Computed values

1. Sr2SnTiO6 in P4/mmm: SCAN (remark: doubtful) electron effective mass 0.70 electron masses
2. 8H-ZnS, -1.5% isotropic strain within the (10-10) plane: RPBE+D3 electron effective mass 0.19 electron masses; vs experiment: unstrained ZnS (hexagonal (C6v)): electron mass = 0.28 m_e (single crystal)
3. InGa3O6 in Cm: vdW-DF-C09 electron effective mass 0.17 electron masses
4. BiTaO4 in Cmmm: PBE electron effective mass 0.64 electron masses
5. ScIn3O6 in R3: PW91 electron effective mass 0.26 electron masses
6. SnGe2Si3N8 in Pm: SCAN electron effective mass 0.36 electron masses
7. Ca3SiSe in Imma, -2% biaxial strain in the (001) plane: r2SCAN electron effective mass 0.58 electron masses
8. SbI3 in R-3, with the lattice vectors of AsI3: r2SCAN+D3(BJ) electron effective mass 0.51 electron masses
9. Pb3SnTi2O9 in Pmm2, +1.2% isotropic strain within the (010) plane: PBE electron effective mass 0.82 electron masses
10. GaAlP2 in R3m: PBEsol electron effective mass 0.25 electron masses
11. BaAl2HfO6 in P4/mmm: PBEsol electron effective mass 0.53 electron masses
12. HgZn5Se6 in Pm, +1% isotropic strain within the (001) plane: PBEsol electron effective mass 0.06 electron masses